Calculated properties

tialite (Al2O5Ti)
functional: r²SCAN
formation energy: -3.31 eV per atom
lab value: formation enthalpy -2625.5 kJ/mol (298 K)

Hf2Nb3Si4 (P4_12_12)
functional: r²SCAN
formation energy: -0.86 eV per atom

CuKPdSe5 (P2_1/m)
functional: r²SCAN
formation energy: -0.50 eV per atom

Ba3La2Nb2O15Ti2 (P321), non-spin-polarized
functional: r²SCAN
formation energy: -3.39 eV per atom

Au7Cr (Fm-3m)
functional: r²SCAN
formation energy: -0.02 eV per atom

TiTeSe (P3m1)
functional: optB86b-vdW
formation energy: -0.94 eV per atom

Sr2Te5 (Cmcm)
functional: r2SCAN+rVV10
formation energy: -1.01 eV per atom

AgAlSe4Zn2 (I-42m)
functional: r2SCAN+rVV10
formation energy: -0.76 eV per atom

Cs2KBi2Br9 (P-3m1)
functional: r2SCAN+rVV10
formation energy: -1.38 eV per atom

GaGe2La2 (C2/m)
functional: r2SCAN+rVV10
formation energy: -0.89 eV per atom

Li6CdPb (R-3m)
functional: r2SCAN+rVV10
formation energy: -0.27 eV per atom

TaV2C2 (P-3m1), no spin
functional: r²SCAN
formation energy: -0.55 eV per atom

As2Hg (P-3m1)
functional: r2SCAN+rVV10
formation energy: 0.04 eV per atom

Ir7N16W (P1)
functional: r²SCAN
formation energy: 0.31 eV per atom

Au3LaZn2 (Cmcm)
functional: r²SCAN
formation energy: -0.59 eV per atom

CdZnSi2P4 (I-4)
functional: r2SCANh
formation energy: -0.35 eV per atom

AgCl48Cs8K8Pb15 (P1)
functional: r2SCAN+rVV10
formation energy: -1.76 eV per atom

Er2InTe (Cmcm)
functional: r²SCAN
formation energy: -1.07 eV per atom

BaLaTe4 (C2/m)
functional: r2SCAN+rVV10
formation energy: -1.50 eV per atom

BaO6TeZr (P312)
functional: r2SCAN+rVV10
formation energy: -2.58 eV per atom

CuSb3Sn2 (R3m)
functional: r2SCAN+rVV10
formation energy: 0.09 eV per atom

BaBi2Zn (I4/mmm)
functional: r2SCAN+rVV10
formation energy: -0.62 eV per atom

alpha-GaLiO2
functional: HSE06+D3
formation energy: -2.17 eV per atom

GaHf (Pbcm)
functional: r²SCAN
formation energy: -0.57 eV per atom

dehydrated dioptase (CuO3Si)
functional: r²SCAN
formation energy: -2.07 eV per atom

Se5Th2 (Pbcn)
functional: r²SCAN
formation energy: -1.78 eV per atom

Sc2Se2Te (Immm)
functional: r2SCAN+rVV10
formation energy: -1.76 eV per atom

Bi5Sc6Te (C2/m)
functional: r2SCAN+rVV10
formation energy: -0.95 eV per atom

Mg2ZnTe3 (Cmc21)
functional: r2SCAN+rVV10
formation energy: -0.85 eV per atom

AsGaSZn (R3m)
functional: r2SCAN+rVV10
formation energy: -0.67 eV per atom

AlCaPt (Pnma)
functional: r²SCAN
formation energy: -1.04 eV per atom

Mn2Ni (Pnma)
functional: r2SCAN+rVV10
formation energy: -0.16 eV per atom